According to r²SCAN, Y2Pt4GaGe3 (P-4m2) has a Drude plasma frequency of 4.65 eV, a root mean square (RMS) electron velocity on the Fermi surface of 5.61 ×10⁵ m/s, a product of electrical resistivity ρ and carrier mean free path λ of 13.4 ×10⁻¹⁶ Ω m², a minimum unscreened plasma frequency of 3.27 eV, a maximum plasma energy ħω_p of 5.21 eV and a resistivity–mean free path product along the best axis of 10.6 ×10⁻¹⁶ Ω m².